Computed values

We ran transition-state theory on ωB97M-V//r2SCAN+rVV10 on the reaction O-H* + HfCl4 → O-HfCl3* + HCl at a full inhibitor layer of 1-hexyne (bound by BuCCH + OH* → C6H9* + H2O; 5.0 per nm²) on amorphous HfO2 with 6.7 OH/nm² (1.19 nm² slab cell, gas phase at 10 Pa) (remark: not checked against measurements; one patch of a glass that a learned potential made; with estimated vibrations) and found that its activation energy for reaction out of the adsorbed state from the Arrhenius equation at 250 °C is 0.05 eV.
When bis(ethylcyclopentadienyl)ruthenium adsorbed on TiN(111) slab with F adatoms filling all the positions that would continue the N sublattice (surface cell area 0.93 nm²) is calculated with r2SCAN+rVV10 (remark: not checked against measurements), the non-dissociative adsorption energy (negative if bound) is -0.76 eV.
We ran transition-state theory on r2SCAN+rVV10 on the reaction O-H* + Ru(tmm)(CO)3 → O-Ru(CO)3(tmm·H)* (Ru(tmm)(CO)3 = tricarbonyl(trimethylenemethane)ruthenium) at a full inhibitor layer of (dimethylamino)dimethyl(3,3,3-trifluoropropyl)silane (bound by SiMe2(C2H4CF3)(NMe2) + H* → SiC5H10F3* + C2H7N; 2.1 per nm²) on amorphous SiO2 with 4.1 OH/nm² (1.45 nm² slab cell, gas phase at 10 Pa) (remark: not checked against measurements; from a constrained structure, not a true saddle; one patch of a glass that a learned potential made; the product can fall back, so it assumes a further step that takes 1 s; the slab has a lower form; with estimated vibrations) and found that its log10 of the net rate per site in s⁻¹ at 150 °C, for this reaction in the absence of competing ones is -16.0, its log10 of the net rate per site in s⁻¹ at 250 °C, for this reaction in the absence of competing ones is -15.7 and its log10 of the net rate per site in s⁻¹ at 350 °C, for this reaction in the absence of competing ones is -15.5.
We ran transition-state theory on r2SCAN+rVV10 on the reaction C2F3O* + H2O → C2HF3O + OH* at a full inhibitor layer of CF3COOH (bound by CF3COOH → C2OF3* + O* + ½ H2; 3.4 per nm²) on clean (110) facet of W (1.48 nm² slab cell, gas phase at 10 Pa) (remark: this method missed its lab check on layers' densities and losses) and found that its activation energy for reaction out of the adsorbed state from the Arrhenius equation at 250 °C is 0.66 eV, its log10 of the prefactor of the reaction from the adsorbed state in s⁻¹ at 250 °C is 11.5, its log10(k/s⁻¹) from the adsorbed state at 250 °C is 5.1, its log k_b (base 10, backward reaction, s⁻¹) at 250 °C is 8.3, its −k_B d ln k_des/d(1/T) of the gaseous product at 250 °C is 1.54 eV and its log10 of the attempt frequency for desorption of the volatile product in s⁻¹ at 250 °C is 19.9.
We ran r2SCAN+rVV10 on (cyclopentadienyl)tris(dimethylamido)hafnium adsorbed on a full inhibitor layer of (dimethylamino)trimethylsilane (bound by SiMe3(NMe2) → SiC5H14N* + ½ H2; 1.9 per nm²) on clean (0001) facet of Ru (surface cell area 1.57 nm²) (remark: not checked against measurements) and found that its non-dissociative adsorption energy (negative if bound) is -0.78 eV.